zinc-blende aluminum arsenide, silicon–hydrogen defect pair (Si_Al–H_i), in its lowest form at each charge by DD-r2SCAN (remark: the pair may not be bound; not checked against measurements) => ΔV_rel (q = +2, EF = EV) 7.0 Å^3, Ω_rel for q = +2 with EF at the conduction-band minimum 1.1 Å^3, minimum dE_f/dε over defect orientations for biaxial tensile strain in the (001) plane, q = +2, EF at the VBM -52 meV/%, maximum dE_f/dε over defect orientations for biaxial tensile strain in the (001) plane, q = +2, EF at the VBM -27 meV/%, dE_f/dε for uniaxial stress ∥ [110] (ε > 0 in tension, q = +2, EF = E_VBM, min. over orientations) -43 meV/%, formation energy change per unit tensile strain under [110] uniaxial stress, highest value over orientations, q = +2, EF at the valence band maximum -6 meV/%
wurtzite gallium nitride [No. 186], silicon–vacancy defect pair (Si_Ga–V_Ga), in the lowest form on its migration path by PBEsol (remark: a rival form or path lies close; not checked against measurements) => ΔV_rel (q = -2, EF = EV) -2.9 Å^3, Ω_rel for q = -2 with EF at the conduction-band minimum -14.1 Å^3